a bilayer of boron phosphide on MoSSe (S-Mo-Se from the bottom) with its upper layer shifted 5/12 of the cell's long diagonal from AbA Ab stacking (sites lettered from the bottom, anions in capitals, strained to a common lattice, AbA Bc is at 1/3) was studied in r2SCAN+rVV10 (remark: not checked against measurements), where its energy relative to AbA Bc stacking equals 9.33 meV per unit cell, its interlayer spacing between the facing atomic planes equals 3.519 Å and its electrostatic potential step (vacuum above minus below) equals 865.4 mV.